step with initial state cyclo[C(O)CCCHCHCH]* and final state CCCHCHCHCO* on Ir (100) by harmonic transition-state theory on rev-vdW-DF2 (remark: this method missed its lab check on barriers) → log10 of the rate constant of the forward reaction in s⁻¹ at 200 °C 5.6, log10 of the rate constant of the forward reaction in s⁻¹ at 300 °C 6.9, log10 of the rate constant of the forward reaction in s⁻¹ at 400 °C 7.9, log10 of the reverse rate coefficient in s⁻¹ at 300 °C 0.6